Simulation summary

[GGA-PBEsol] VCo4Al5 (space group P4/mmm): single-crystal elastic constant C33 = 260.8 GPa, single-crystal elastic constant C44 = 151.3 GPa, Poisson's ratio (Hill) = 0.239, longitudinal wave speed cL in a polycrystal = 7.513 km s⁻¹, transverse sound velocity vt of the polycrystalline aggregate = 4.400 km s⁻¹, Debye temperature from elastic constants = 638.2 K
[GGA-PBEsol] Sc2ZrAlSi (space group P4/mmm): single-crystal elastic constant C33 = 236.2 GPa, single-crystal elastic constant C44 = 27.63 GPa, Poisson's ratio (Hill) = 0.241, longitudinal wave speed cL in a polycrystal = 6.443 km s⁻¹, transverse sound velocity vt of the polycrystalline aggregate = 3.763 km s⁻¹, Debye temperature from elastic constants = 434.3 K